{"formula": "Ag4AsBiSr", "sg": "#160", "case": "using the SrAg4SbBi cell parameters", "xc": "SCAN", "D(E) averaged from about 0.2 eV below to about 0.2 eV above EF [states/eV per atom]": 0.149}